Simulation summary

When Cs₂SnI₆ double perovskite is calculated with r2SCAN+rVV10, the computed direct gap E_g^dir is 0.26 eV. We ran HSE on BiCd2O2(AsO4) [Cmc21] and found that its computed direct gap E_g^dir is 3.75 eV. We ran HSE on cubic NaMgH₃ [#221] and found that its computed direct gap E_g^dir is 6.17 eV. When monoclinic BiSbCl₂ [#12] is calculated with HSE, the computed direct gap E_g^dir is 0.89 eV. We ran HSE on hexagonal K₂Ga₃Se₄ [#187] and found that its computed direct gap E_g^dir is 1.93 eV. When hexagonal SrCuBi [#194] is calculated with HSE, the computed direct gap E_g^dir is 0.14 eV, the density ρ is 7.14 g/cm^3 and the decomposition energy (negative if stable) is -53 meV atom⁻¹. When tetragonal Be₂ThF₈ [#119] is calculated with HSE, the computed direct gap E_g^dir is 9.67 eV. We ran HSE on orthorhombic NbI₂Cl₃ [#20] and found that its computed direct gap E_g^dir is 1.78 eV. We ran HSE on rhombohedral BaC₂O₂N₂ [#167] and found that its computed direct gap E_g^dir is 6.04 eV. When orthorhombic BCN [#44] is calculated with HSE, the computed direct gap E_g^dir is 1.22 eV. When orthorhombic SrCaSn [#62] is calculated with HSE, the computed direct gap E_g^dir is 0.64 eV. We ran HSE on rhombohedral VReO₆ [#146] and found that its computed direct gap E_g^dir is 3.45 eV.